Crystal; Symmetry; System; lab value; Theory; Remark; Result
Bi1 Sb1 Se3; R3m, No. 160; sheet, 2 layers; -; DFT-LDA; -; electron affinity χ 5.1 eV
Al; Fm-3m; (110) surface, 14.2 Å film; Al (Fm-3m): mean surface energy 1.14 J/m² (at 23-32% of melting temperature, possibly oxidized surface, void annealing); GGA-PBEsol; -; surface energy per unit area 1.2 J m⁻²
NaH6Al3Se2O14; R-3m; neutral Se interstitial, 26-atom cell; -; HSE06@PBE; -; "calculated largest gap near EF 3.352 eV; calculated gap between the highest occupied and lowest unoccupied levels 3.352 eV"
corundum-type indium oxide; -; (0001)-oriented surface, 7.3 Å film; -; GGA-PBEsol; -; "average nearest-neighbor distance 2.060 Å; distance between the top and bottom atomic planes of the slab 4.891 Å; closest atom–atom distance 1.984 Å"
rhodium (Rh); -; (111)-oriented surface, 6.6 Å film; -; GGA-PBE; doubtful: the k-mesh, or the interpolation on it, may be too coarse; electronic density of states near the Fermi level (within about 0.2 eV) 1.742 states/eV per atom
Cl6 Cs2 Ta1; Fm-3m, No. 225; Bi replacing Ta (BiTa), 1 in 4; -; TPSS; doubtful: the average over energy may be far from the value at the Fermi level itself, and can even change the other way; electronic density of states near the Fermi level (within about 0.4 eV) 0.324 states/eV per atom
pseudobrookite-type magnesium dititanate; -; (001)-oriented surface, 10.1 Å film; -; RPBE; -; ionization energy 6.0 eV
SnSiO4; Pmn21; (100) surface, 4.4 Å film; -; PBE0@PBE; -; calculated minimum direct band gap 2.082 eV
As5 Sb1 Se2 Te7; P3m1, No. 156; S replacing Se (SSe) (3-fold site), 1 in 6; -; GGA-PBEsol; -; calculated gap between the highest occupied and lowest unoccupied levels 0.020 eV
Ga1 In1 S1 Se1; R3m, No. 160; -; -; SevenNet-0+D3(BJ) (machine-learned potential); -; mean atomic volume 25 Å³ per atom
nickel trialuminide (NiAl3); R-3m, No. 166; (11-20)-oriented surface, 7.0 Å film; -; GGA-PBEsol; -; surface energy per unit area 1.4 J m⁻²
C1 N4 Si2; Aea2, No. 41; (100)-oriented surface, 13.8 Å film; -; HSE06@PBE; -; calculated band-gap energy 5.1 eV